{"compound": "orthorhombic PbGe2Si5", "space_group": "#42", "method": "TASK", "E_onset (α = 10 μm⁻¹) [eV]": 2.281, "optical reflectivity at a wavelength of 589 nm [%]": 39.78, "index of refraction at 589 nm": 4.410, "k (589 nm)": 0.152, "index of refraction at 193 nm": 1.136, "k (193 nm)": 2.740}
{"compound": "tetragonal SrPdAuAs2", "space_group": "#129", "method": "PBEsol", "formation energy [eV atom⁻¹]": -0.7}
{"compound": "tetragonal Li2BaTiO4", "space_group": "#121", "system": "neutral titanium monovacancy (VTi), supercell of 32 atoms", "method": "PBEsol+U", "net μ_spin per cell [μ_B]": 4, "maximum site-projected spin moment [μ_B]": 0.594}
{"compound": "monoclinic SrYBS4", "space_group": "#11", "system": "neutral sulfur antisite on the boron site (SB), supercell of 28 atoms", "method": "HSE06", "calculated E_LUMO − E_HOMO [eV]": 1.195, "net μ_spin per cell [μ_B]": 1, "maximum site-projected spin moment [μ_B]": 0.227}
{"compound": "trigonal Ir3RhAl6", "space_group": "#156", "system": "neutral aluminum monovacancy (VAl) (site 5 of 6), 30-atom host supercell, chemical potentials taken from the elemental phases", "method": "optB88-vdW", "remark": "doubtful: it includes the strain energy of another functional's geometry", "defect formation energy [eV]": 2.8}
{"compound": "rhombohedral americium monoantimonide", "space_group": "#166", "system": "gallium atom occupying an antimony lattice site (GaSb), sublattice concentration 1/14", "method": "PBEsol+SOC", "net μ_spin per cell [μ_B]": 0.001, "maximum site-projected spin moment [μ_B]": 5.996, "maximum absolute local orbital moment [μ_B]": 1.086}
{"compound": "K4Pt2TeSe3", "space_group": "Cm", "method": "r2SCAN", "directionally averaged hole effective mass (harmonic mean) [m0]": 1.555, "alloy formation enthalpy from the Immm parent compounds K2PtTe2 and K2PtSe2 [meV atom⁻¹]": 11.65}
{"compound": "(10-10)-oriented trigonal Mg3IrCu2 surface", "space_group": "#164", "system": "t_film = 3.8 Å", "method": "r2SCAN", "E_vac − E_F [eV]": 3.1}
{"compound": "orthorhombic Cu5Hg2Al", "space_group": "#69", "method": "r2SCAN", "remark": "doubtful: the k-mesh, or the interpolation on it, may be too coarse", "unit cell dimension a [angstrom]": 5.934, "b lattice parameter [angstrom]": 6.065}
{"compound": "tetragonal Ta4WCr", "space_group": "#123", "system": "neutral tantalum monovacancy (VTa) (next to 1 Cr, 9 Ta and 4 W), supercell of 24 atoms", "method": "HSEsol", "D(E) averaged from about 0.4 eV below to about 0.4 eV above E_F [states/eV per atom]": 0.753, "spin polarisation near the Fermi level [%]": -14.76, "net μ_spin per cell [μ_B]": 3.653, "maximum site-projected spin moment [μ_B]": 2.644}
{"compound": "(100)-oriented monoclinic iridium monosilicide surface", "space_group": "#14", "system": "t_film = 8.4 Å", "method": "optPBE-vdW", "surface energy σ [J m⁻²]": 1.7}
{"compound": "monoclinic Pb6Sn2Se7Te", "space_group": "#6", "system": "sulfur atom occupying a selenium lattice site (SSe) (site 4 of 7), sublattice concentration 1/14", "method": "HSE06", "calculated largest spacing between adjacent energy levels near the Fermi level [eV]": 0.649, "calculated E_LUMO − E_HOMO [eV]": 0.649}